| Formula | Case | Theory | Remark | Result |
|---|---|---|---|---|
| amorphous SiO2 with 4.1 OH per nm² | reaction O-H* + Ir(acac)3 → O-Ir(acac)2* + Hacac (Ir(acac)3 = tris(acetylacetonato)iridium) at a full inhibitor layer of (dimethylamino)trimethylsilane (bound by SiMe3(NMe2) + H* → SiC3H9* + C2H7N; 2.8 per nm²), less one molecule per cell,, 1.45 nm² cell, gas at 10 Pa | transition-state theory on r2SCAN+rVV10 | not checked against measurements; from a constrained structure, not a true saddle; one patch of a glass that a learned potential made; the slab has a lower form; the top may be a constrained point on the way into the layer; with estimated vibrations | Arrhenius activation energy of the reaction from the adsorbed state (250 °C) 1.46 eV; log10 of the rate constant of the reaction from the adsorbed state in s⁻¹ (250 °C) -3.5; log10 of the reverse rate constant in s⁻¹ (250 °C) 10.1; log10 of the reaction probability per collision (250 °C) -16.0 |
| bare TiN(100) slab | reaction Ru(acac)2(CO)2 → C12H13O6Ru* + H* (by C-H scission, with the H going to the surface's N; Ru(acac)2(CO)2 = bis(acetylacetonato)dicarbonylruthenium), 1.78 nm² cell, gas at 10 Pa | transition-state theory on r2SCAN+rVV10 | this method missed its lab check on sticking probabilities; the adsorbed molecule has a nearly broken bond | Arrhenius activation energy of the reaction from the adsorbed state (250 °C) 1.30 eV; log10 of the prefactor of the reaction from the adsorbed state in s⁻¹ (250 °C) 10.8; log10 of the rate constant of the reaction from the adsorbed state in s⁻¹ (250 °C) -1.7; log10 of the forward rate per site in s⁻¹, ignoring the reverse reaction (250 °C) -1.7 |
| amorphous HfO2 with 6.7 F per nm² | reaction F* + HfCl4 → Cl* + HfFCl3 at a full inhibitor layer of aniline (bound by aniline → aniline*; 3.3 per nm²), less one molecule per cell,, 1.19 nm² cell, gas at 10 Pa | transition-state theory on ωB97M-V//r2SCAN+rVV10 | not checked against measurements; one patch of a glass that a learned potential made; the slab has a lower form; with estimated vibrations | Arrhenius activation energy of the reaction from the adsorbed state (250 °C) 0.07 eV; log10 of the rate constant of the reaction from the adsorbed state in s⁻¹ (250 °C) 12.4; log10 of the reverse rate constant in s⁻¹ (250 °C) 3.4; Arrhenius activation energy of desorption of the gaseous product (250 °C) 2.20 eV; log10 of the rate constant of desorption of the gaseous product in s⁻¹ (250 °C) -3.0; log10 of the reaction probability per collision (250 °C) 0.0 |
| bare W(110) | reaction Hf(NMe2)4 → C8H23HfN4* + H* (by C-H scission; Hf(NMe2)4 = tetrakis(dimethylamido)hafnium) at a full inhibitor layer of 1-hexene (bound by BuCHCH2 → C6H11* + ½ H2; 3.4 per nm²), 1.48 nm² cell, gas at 10 Pa | transition-state theory on rev-vdW-DF2//r2SCAN+rVV10 | not checked against measurements; the inhibitors move aside, over an unknown barrier; with estimated vibrations | Arrhenius activation energy of the reaction from the adsorbed state (250 °C) 1.49 eV; log10 of the rate constant of the reaction from the adsorbed state in s⁻¹ (250 °C) -5.9; log10 of the reverse rate constant in s⁻¹ (250 °C) 5.0; log10 of the reaction probability per collision (250 °C) -18.6 |
| Cu(111) (clean surface) | reaction Ru(tmm)(CO)3 → Ru(tmm)(CO)2* + CO* (Ru(tmm)(CO)3 = tricarbonyl(trimethylenemethane)ruthenium) at a full inhibitor layer of 1-hexene (bound by BuCHCH2 → C6H11* + ½ H2; 2.7 per nm²), less one molecule per cell,, 1.48 nm² cell, gas at 10 Pa | transition-state theory on optB88-vdW//r2SCAN+rVV10 | not checked against measurements; an unconfirmed saddle; the inhibitors move aside, over an unknown barrier; with estimated vibrations | Arrhenius activation energy of the reaction from the adsorbed state (250 °C) 0.47 eV; log10 of the rate constant of the reaction from the adsorbed state in s⁻¹ (250 °C) 8.6; log10 of the reverse rate constant in s⁻¹ (250 °C) 1.5; log10 of the forward rate per site in s⁻¹, ignoring the reverse reaction (250 °C) -0.1 |